Simulation summary

Si (Fd-3m) doped with 1.56 at.% substitutional Ti (7.7×10²⁰ cm⁻³), periodically repeated neutral dopants, lattice constants fixed at the undoped r2SCAN values, no SOC / TASK on r²SCAN geometries (remark: not checked against measurements) / mean energy of the Ti d level in the valence band (above the valence band edge) -0.65 eV / bottom of the Ti d level in the valence band (above the valence band edge) -1.07 eV / top of the Ti d level in the valence band (above the valence band edge) -0.36 eV / filling of the Ti d level in the valence band 100 % / share on Ti of the Ti d level in the valence band 30 %